## CH3CH2I(ads) → CH2CH2I(ads) + H(ads) on Ru(0001) with 1.3 nm⁻² of preadsorbed 1,5-cyclooctadiene, 1.59 nm² cell, cod: 1,5-cyclooctadiene
optB88-vdW//rev-vdW-DF2 results
remark: the same calculation in rev-vdW-DF2 missed its lab check on clean surfaces' barriers; the saddle is mainly another motion than the bond's breaking; a reactant or product has no intact minimum; the clean surface's cell may differ in width; the clean surface's value is doubtful; further bonds break past the saddle
coverage-induced shift of the transition-state energy from its clean-surface value, both relative to the gas phase: 0.15 eV